Computed values

With LAK on r2SCAN geometries, we obtain for an In atom (neighbours O at 2.06, 2.17, 2.17, 2.22 and 2.23 Å; H at 1.92 Å; nearest metal In at 2.97 Å; 1.92 Å from the defect) at interstitial H (charge -1; as H on metal; nearest metals In at 1.9 Å, In at 2.0 Å, In at 2.2 Å, In at 3.0 Å and Zn at 3.3 Å) in amorphous In-Zn-O with In:Zn = 2:1 (remark: such values missed their lab check, which had only other elements; a learned potential made the glass; usually not the lowest form at this charge; includes a lasting rearrangement of the glass) a quadrupole coupling C_Q of ¹¹⁵In of -180 MHz and a field-gradient asymmetry η of 0.32.

With HSE06 on r2SCAN geometries, we obtain for an In atom (bonded to 5 O; 3.80 Å from the defect) at interstitial H (charge +1; as a hydroxyl; nearest metals In at 2.5 Å, In at 2.7 Å, In at 2.9 Å, In at 3.0 Å and In at 3.1 Å) in amorphous In-Ga-O with In:Ga = 3:1 (remark: such values missed their lab check, which had only other elements; a learned potential made the glass) a quadrupole coupling C_Q of ¹¹⁵In of -261 MHz.

With HSE06 on r2SCAN geometries, we obtain for an In atom (neighbours O at 2.11, 2.16, 2.17, 2.23, 2.39 and 2.41 Å; nearest metal Ga at 3.06 Å; 3.08 Å from the defect) at interstitial H (charge +1; as a hydroxyl; nearest metals Ga at 2.5 Å, In at 2.6 Å, In at 2.8 Å, In at 3.1 Å and In at 3.3 Å) in amorphous oxide with a metal composition of In:Ga:Zn = 3:2:1 (remark: such values missed their lab check, which had only other elements; a learned potential made the glass) a quadrupole coupling C_Q of ¹¹⁵In of 313 MHz and a field-gradient asymmetry η of 0.55.

Calculations on an In atom (bonded to 6 O; 3.02 Å from the defect) at an O vacancy (charge 0; the missing O was bonded to 1 In and 2 Ga; nearest metals Ga at 1.5 Å, In at 2.1 Å, Ga at 2.1 Å, In at 3.0 Å and In at 3.5 Å) in amorphous In-Ga-O with In:Ga = 2:1 with DFT (r2SCAN) (remark: such values missed their lab check, which had only other elements; a learned potential made the glass) yield a quadrupole coupling C_Q of ¹¹⁵In of -219 MHz and a field-gradient asymmetry η of 0.39.

Calculations on an In atom (bonded to 5 O; 4.00 Å from the defect) at interstitial H (charge +1; as a hydroxyl; nearest metals In at 2.4 Å, Zn at 2.6 Å, In at 2.6 Å, In at 2.9 Å and Ga at 3.0 Å) in amorphous In-Ga-Zn oxide (In:Ga:Zn = 3:1:1) with LAK on r2SCAN geometries (remark: such values missed their lab check, which had only other elements; a learned potential made the glass) yield a quadrupole coupling C_Q of ¹¹⁵In of 114 MHz.

Calculations on an In atom (bonded to 5 O and 1 H; to 5 O without the defect; 1.90 Å from the defect) at an O vacancy holding one H (charge +1; as H on metal; the missing O was bonded to 4 In; nearest metals In at 1.9 Å, In at 2.2 Å, In at 2.2 Å, In at 2.7 Å and In at 3.4 Å) in am-In2O3 with DFT (r2SCAN) (remark: such values missed their lab check, which had only other elements; a learned potential made the glass) yield a quadrupole coupling C_Q of ¹¹⁵In of -171 MHz and a field-gradient asymmetry η of 0.59.

With DFT (r2SCAN), we obtain for an In atom (bonded to 5 O; to 6 O without the defect; 2.50 Å from the defect) at an O vacancy with one H 4.1 Å away (charge +1; as H on metal; the missing O was bonded to 4 In; the metals nearest to the vacant site are In at 2.2 Å, In at 2.3 Å, In at 2.5 Å, In at 2.7 Å and Zn at 2.9 Å) in amorphous In-Zn-O with In:Zn = 5:1 (remark: such values missed their lab check, which had only other elements; a learned potential made the glass; the sign means little, as η is near 1) a quadrupole coupling C_Q of ¹¹⁵In of -235 MHz and a field-gradient asymmetry η of 0.95.